formula	symmetry	system	theory	remark	CBM effective mass [m_e]
cadmium zinc selenide CdZn4Se5	I-4m2	+1.5% shear deformation between [110] and [001]	GGA-PBEsol	-	0.08
AlB5N6	P-62m	uniaxially strained by -1.5% along [1-100]	PBE+D3	doubtful	1.00
cubic TiCaO3	Pm-3m	-	GGA-PBEsol	-	0.53
InSbI6	R3	-	vdW-DF-cx	-	0.88
CTi3O8	R3m	-	GGA-PBEsol	-	1.20
barium strontium tantalum oxide Ba3SrTa2O9	P6_3/mmc	-	AM05	-	1.30
Cd3S2Se	R3	-	r²SCAN	-	0.13
Cs3KBrICl2	P4/mmm	+3% shear deformation between [001] and [100]	LDA	-	0.44